{"compound": "MoO2(OH)Cl + H2O → MoO2(OH)2 + HCl (gas-phase protonolysis)", "method": "r2SCAN-D4//ωB97X-D3(BJ)", "remark": "the same calculation in ωB97M-V missed its lab check on transition metals' reaction enthalpies", "ΔH of reaction at 298 K [kJ/mol]": 24.1}
{"compound": "β-Si3N4(0001) terminated with 6.0 NH2 and 6.0 NH groups per nm²", "system": "reaction N-Zr(C5H5)(NMe2)2* + N2H4 → N-Zr(C5H5)(NMe2)(NHNH2)* + HNMe2 (co-reactant's ligand exchange; following N-H* + ZrCp(NMe2)3 → N-Zr(C5H5)(NMe2)2* + HNMe2; the grafted Zr is bonded to one NH of the surface), calculated in a cell of 1.50 square nanometers", "method": "transition-state theory on HSE06-D3(BJ)//r2SCAN+rVV10 with a ωB97M-V cluster correction", "remark": "r2SCAN+rVV10 missed its lab check on barriers", "log10 of the pseudo-first-order rate constant (s⁻¹) for reaction of a free site with the gas at 1 Torr and 100 °C": -3.8, "log10 of the pseudo-first-order rate constant (s⁻¹) for reaction of a free site with the gas at 1 Torr and 200 °C": -2.7, "log10 of the pseudo-first-order rate constant (s⁻¹) for reaction of a free site with the gas at 1 Torr and 300 °C": -1.9, "log10 of the pseudo-first-order rate constant (s⁻¹) for reaction of a free site with the gas at 1 Torr and 400 °C": -1.3, "log10 of the first-order rate constant in s⁻¹ for barrier crossing from the adsorbed state at 100 °C": 0.8, "log10 of the first-order rate constant in s⁻¹ for barrier crossing from the adsorbed state at 200 °C": 3.1}
{"compound": "cubic Y2O3", "system": "Hf–H complex (Hf_Y–H_i), charge +1, spin 1/2, on the Y site with 6 O at a mean 2.28 Å, about C1 symmetry, nucleus: Y with 6 O at 2.26 to 2.33 Å and 1 H at 2.41 Å, 2.41 Å from the atom with the most spin", "method": "r2SCAN on HSE06 geometries", "remark": "this charge is never the stable one; the isotropic part lacks core polarization", "A_iso(⁸⁹Y) [MHz]": 8.60, "⁸⁹Y uniaxial hyperfine constant (A∥ − a_iso)/2 [MHz]": -0.09}
{"compound": "one Sc atom on substrate-free monolayer 1H-WSe2 with a W-centred vacancy complex that includes all six Se neighbours, three from each face", "method": "HSE06+rVV10 on r2SCAN+rVV10 geometries", "remark": "not checked against measurements; the empty opening is metastable; leaving the opening costs more", "penetration barrier through the sheet from the landing site [eV]": 0.00, "activation energy for penetration of the sheet from its lowest-energy site [eV]": 0.28}
{"compound": "amorphous ternary oxide containing gallium and zinc in a mole ratio of 5 to 1", "system": "Ga atom (bonded to 6 O at 1.89 to 2.19 Å) (the lower in coupling of 2 such), non-defective cell, melt-quench realization 6", "method": "LAK on r2SCAN geometries", "remark": "such values missed their lab check; a learned potential made the glass", "⁷¹Ga quadrupole coupling C_Q (eQV_zz/h) [MHz]": -19.6}
{"compound": "F-43m InAs containing 5.6×10²⁰ cm⁻³ of P_As defects (3.12% of As sites)", "system": "periodic impurity array (q = 0), undoped r2SCAN+rVV10 latt. params., w/o SOC", "method": "LAK on r2SCAN geometries", "remark": "not checked against measurements", "number of mobile carriers per dopant in the bands of the host": 0.00}
{"compound": "rutile SnO2", "space_group": "P42/mnm", "system": "vacancy of O, net spin 0 μB at charge +2 and 1 μB at charge +1", "method": "HISS", "remark": "such values missed their lab check", "energy released on relaxing charge state +2 from the equilibrium geometry of charge state +1 to its own [eV]": 1.10, "electron–phonon coupling strength (Huang–Rhys factor) in charge state +2, from the geometry of charge state +1": 35, "effective phonon energy ħΩ in charge state +2, along the +2/+1 configuration coordinate [meV]": 26, "effective phonon energy ħΩ in charge state +1, along the +2/+1 configuration coordinate [meV]": 25, "photoluminescence linewidth at 0 K for recombination of a valence-band hole with the defect in charge state +1 [eV]": 0.50}
{"compound": "interstitially incorporated Au in amorphous HfO2", "system": "charge state -1, EF at midgap, averaged over the lowest-energy site of each cell", "method": "PBEsol on r2SCAN geometries", "remark": "not checked against measurements; a learned potential made the glass; the glass settled further in some cells", "dissolution energy relative to bulk Au [eV]": 2.34, "insertion energy relative to an isolated Au atom [eV]": -1.40}
{"compound": "gaseous EtCOMe", "system": "name: 2-butanone", "method": "binary-encounter-Bethe (BEB) theory on G0W0 levels//ωB97X-D3(BJ)", "remark": "not checked against measurements", "Maxwellian EII rate coefficient at kT_e = 2 eV [m³/s]": 1.7e-16, "Maxwellian EII rate coefficient at kT_e = 3 eV [m³/s]": 1.6e-15, "Maxwellian EII rate coefficient at kT_e = 5 eV [m³/s]": 1.3e-14, "Maxwellian EII rate coefficient at kT_e = 10 eV [m³/s]": 7.5e-14}
{"compound": "corundum (Al2O3)", "system": "Ga–Mg complex (Ga_Al–Mg_Al), charge +1, spin 1, about C1 symmetry, nucleus: O with 3 Al at 1.83 to 1.92 Å and 1 Mg at 1.96 Å, 4.24 Å from the atom with the most spin", "method": "r2SCAN on HSE06 geometries", "spin density integrated over the atom's Voronoi cell [electrons]": 0.102}
{"compound": "V_N near the SiO2/Si3N4 interface", "system": "depth in a-SiO2 = 1.1 Å, relative to interface 1", "method": "hybrid DFT (HSE06)", "remark": "one site in one model; the defect moves or rebonds away from this site; its rebonding leaves an atom further out short of a bond; this method missed its lab check", "thermodynamic charge-state transition energy (+1/0) measured from the valence band top of amorphous Si3N4 [eV]": 1.99, "thermodynamic charge-state transition energy (0/-1) measured from the valence band top of amorphous Si3N4 [eV]": 2.97}
{"compound": "4H-SiC", "space_group": "P63mc", "system": "Ga on Si's site next to Ga on Si's site, 4H polytype, charge -1, spin 1/2, on the hexagonal site of Si and the hexagonal site of Si, about Cs symmetry, nucleus: C with 4 Si at 1.88 to 1.89 Å, 6.15 Å from the atom with the most spin, mean of 2 alike", "method": "DD-PBE0 on HSE06 geometries", "¹³C isotropic hyperfine parameter a_iso [MHz]": 4.29, "dipolar part of the ¹³C hyperfine interaction, (A∥ − A_iso)/2 [MHz]": 2.56, "spin density integrated over the atom's Voronoi cell [electrons]": 0.023}
{"compound": "amorphous multicomponent oxide with In, Ga and Zn cations in a mole ratio of 5:1:6", "system": "O atom (bonded to 3 In and 1 Zn at 1.98 to 2.25 Å), non-defective cell, melt-quench realization 7", "method": "r2SCAN with semicore states", "remark": "such values missed their lab check; a learned potential made the glass", "electric quadrupole coupling constant C_Q of the O-17 nucleus [MHz]": 1.97}
{"compound": "bare m-ZrO2(-111) with adsorbed HI", "system": "coverage 0.75 per nm², reacted: split into I (on Zr) and H (on O), 1 I-H bond opened", "method": "HSE06-D3//r2SCAN+rVV10", "remark": "not checked against measurements; other products may be lower", "ΔE_ads, reactive, from the gas phase (exothermic < 0) [eV]": -2.42}
{"compound": "monoclinic HfO2", "space_group": "P21/c", "system": "N on O's site next to Nb on Hf's site, charge 0, on the O site with 4 Hf at 2.14 to 2.25 Å, atom: Hf with 6 O at 2.04 to 2.25 Å and 1 N at 2.19 Å, 2.2 Å from the defect", "method": "DFT (r2SCAN)", "ground-state Bader charge of Hf [e]": 2.61, "Δq_Bader(Hf) relative to the pristine bulk [e]": -0.04}
{"compound": "amorphous multicomponent oxide with In, Ga and Zn cations in a mole ratio of 1:3:6", "system": "Zn atom (bonded to 4 O; 3.67 Å from the defect) at an O vacancy holding two H (charge 0; as two H on metals; the missing O was bonded to 4 Zn; nearest metals Zn at 1.8 Å, Zn at 2.1 Å, Zn at 2.4 Å, Zn at 2.8 Å and Ga at 3.4 Å)", "method": "LAK on r2SCAN geometries", "remark": "such values missed their lab check; a learned potential made the glass", "⁶⁷Zn quadrupolar coupling constant C_Q [MHz]": 27.9}
{"compound": "F-43m ZnSe containing 6.9×10²⁰ cm⁻³ of P_Se defects (3.12% of Se sites)", "system": "periodic neutral impurities, r2SCAN lattice of the undoped host, spin-orbit coupling neglected", "method": "HSE06 on r2SCAN geometries", "remark": "not checked against measurements", "VBM position above EF in the charged, jellium-compensated undoped cell with the same hole count [eV]": 0.151}
{"compound": "one O2 molecule on suspended, defect-free monolayer InSe", "system": "at the TS for diffusion through the layer", "method": "r2SCAN+rVV10", "remark": "the gas bonds to the opening on its way, and may stay there; the molecule can also react with the sheet", "distance dCM along the surface normal from the sheet's mid-plane to the centre of mass [Å]": 2.57, "acute angle between the molecule's axis and the sheet's normal [deg]": 28, "net Bader charge on the molecule [e]": -0.77, "smallest separation between oxygen in the molecule and indium in the sheet [Å]": 2.35, "smallest separation between oxygen in the molecule and selenium in the sheet [Å]": 2.52, "intramolecular O-O bond length [Å]": 1.343}
{"compound": "amorphous ternary oxide containing indium and gallium in a mole ratio of 1 to 1", "system": "O atom (bonded to 3 In and 1 Ga; 3.84 Å from the defect) at an O vacancy (charge +2; the missing O was bonded to 1 In and 2 Ga; nearest metals Ga at 2.2 Å, Ga at 2.3 Å, In at 2.5 Å, Ga at 2.8 Å and Ga at 3.6 Å)", "method": "LAK on r2SCAN geometries", "remark": "such values missed their lab check; a learned potential made the glass", "electric quadrupole coupling constant C_Q of the O-17 nucleus [MHz]": 1.89}
{"compound": "bare wurtzite ZnO(10-10)", "system": "C atom (in C4H12NSi; bonded to 3 H and C; one of 2 alike) of the adsorbed product of the step SiH2(NEt2)2 → SiH2(NEt2)* + NEt2*, coverage 0.75 per nm²", "method": "HSE06 ΔSCF on r2SCAN+rVV10 geometries", "remark": "its lab check passed, but had no case like this; the product may have lower forms", "EB(C 1s) (adsorbate-free surface E_vac = 0, calibrated to one experimental line) [eV]": 290.40}
{"compound": "near-interfacial oxygen vacancy in the Al2O3/Al0.25Ga0.75N(0001) system", "system": "a-Al2O3 on Ga-face Al0.25Ga0.75N(0001), interface 1, 0.8 Å into the a-Al2O3, 2 Al + 1 Ga neighbours", "method": "HISS", "remark": "one site in one model; a lower structure may be missing; the same calculation in HSE06 missed its lab check", "ε(+2/0) − E_VBM, Al0.25Ga0.75N [eV]": 2.66}
{"compound": "bixbyite In2O3", "space_group": "Ia-3, No. 206", "system": "Ga–vacancy complex (Ga_In–V_In), In sites: CN = 6 to O, d_avg = 2.19 Å, and CN = 6 to O, d_avg = 2.19 Å, M = 3 μB (q = +2), 2 μB (q = +1)", "method": "DD-r2SCAN", "remark": "the same atoms are lower as another defect; the host also self-traps holes; such barriers missed their lab check, and real ones can be far lower", "classical h⁺ capture barrier (CCD curve crossing, q_initial = +1) [eV]": 0.00, "Eb (Marcus), hole capture, q = +1 [eV]": 0.00}
{"compound": "interstitial H near the interface of GeO2 on Ge(111)", "system": "1.2 Å into the amorphous GeO2 from interface 1, bonded to 1 O at charge +1, bonded to 1 O at charge -1", "method": "DFT (r2SCAN)", "remark": "one site in one model; the H stays a proton, with its electrons on the stack's own atoms; the same calculation in HSE06 missed its lab check", "effective Hubbard correlation energy U of the defect at charge 0 [eV]": -0.20}
{"compound": "diamond (C)", "system": "divacancy (V_C–V_C), spin magnetic moments of 1 and 2 μB in charge states +1 and 0, respectively", "method": "DD-r2SCAN", "remark": "the spin is unsure", "mass-weighted structural difference ΔQ = (Σ mi ΔR_i²)^½ between charge states +1 and 0 [amu^½ Å]": 0.37, "maximum atomic displacement between charge states +1 and 0 [Å]": 0.04}
{"compound": "orthorhombic Mo2C", "space_group": "Pbcn, No. 60", "system": "chlorine trapped by the carbon vacancy, Cl adjacent to 6 Mo, relative to the defect-free crystal and gas-phase Cl2, pure C as reservoir for the removed C", "method": "r2SCAN+rVV10 on rescaled r2SCAN geometries", "remark": "not checked against measurements", "solution energy without ZPE correction [eV]": 4.30, "energy of solution corrected for zero-point vibrations using r2SCAN frequencies [eV]": 4.35}
{"compound": "triclinic ordered GeSe0.25S0.75", "space_group": "P-1, No. 2", "system": "Si interstitial, ordered alloy", "method": "hybrid DFT (HSE06)", "remark": "a charge may not be stable; a lower state may be missing; this method missed its lab check", "(+4/+2) CTL above the VBM [eV]": 0.18, "(+4/+2) CTL below the CBM [eV]": 1.46}
{"compound": "Ge(100)-(2×1), with one H on each dimer atom", "system": "band of the Ge-N stretch of N bonded to two C and Ge (mixed with the skeletal bend at N bonded to two C and Ge; the higher in wavenumber of 2 such; one mode per cell) at the reacting site after the step Ge-H* + Hf(NEtMe)4 → Ge-NEtMe* + HfH(NEtMe)3, 1.3 nm² cell", "method": "r2SCAN+rVV10", "remark": "the product may have lower forms", "⟨d⟩ of the stretching bonds [Å]": 1.860, "Cartesian force constant of the bonded pair projected onto the bond axis [eV/Å²]": 14.8, "proportion of the band due to the named motion [%]": 41}
{"compound": "V_O near the a-La2O3/a-HfO2 interface", "system": "mixed Hf/La coordination (1 Hf, 3 La), 1.2 Å inside a-La2O3 from interface 1", "method": "hybrid DFT (HSE06)", "remark": "one site in one model", "net spin moment, q = +1 [Bohr magnetons]": 1, "d_min(La–La) across the vacancy, q = +1 [Å]": 3.46, "max. Hirshfeld spin per atom (Hf, q = +1) [Bohr magnetons]": 0.30}
{"compound": "subsurface interstitial B under the Ru(10-10) surface", "system": "1.4 B atoms/nm², most stable site up to 2.15 Å deep", "method": "rev-vdW-DF2", "remark": "a host atom moved far off its site", "largest atomic displacement in the host lattice [Å]": 1.22, "E_strain(host) [eV]": 2.26}
{"compound": "amorphous ternary oxide containing gallium and zinc in a mole ratio of 1 to 1", "system": "Zn atom (bonded to 4 O at 1.92 to 2.01 Å), non-defective cell, melt-quench realization 6", "method": "r2SCAN with semicore states", "remark": "such values missed their lab check; a learned potential made the glass", "⁶⁷Zn quadrupolar coupling constant C_Q [MHz]": -15.1}
{"compound": "peracetic acid oxidation of the Ge–Ge bond of the Ge model cluster Ge(GeH3)2(OH)–GeH3 in water", "system": "etchant conc. 1 M, single-step oxidation, 3 added explicit H₂O", "method": "PBE0-D3(BJ)/SMD//B3LYP-D4", "remark": "this method missed its lab check; ωB97M-V's barriers for Ge and SiGe are far above those from measured etch rates", "log10 of the Eyring rate constant per bond (s⁻¹) at 25 °C and 1 M etchant": -6.0}
{"compound": "amorphous ternary oxide containing indium and zinc in a mole ratio of 2 to 1", "system": "Zn atom (bonded to 4 O; 2.95 Å from the defect) at interstitial H (charge +1; as a hydroxyl; nearest metals Zn at 2.4 Å, Zn at 2.5 Å, Zn at 2.5 Å, In at 2.8 Å and Zn at 2.9 Å)", "method": "DFT (r2SCAN)", "remark": "not checked against measurements; a learned potential made the glass; without the cell's charged background, about 0.2 eV higher per unit of positive charge; with the core hole its sign may differ", "initial-state Zn 1s core-level shift (CLS) from the mean Zn binding energy in the defect-free film [eV]": -0.14, "initial-state ΔBE(Zn 1s) vs. the same atom without the defect [eV]": 0.08}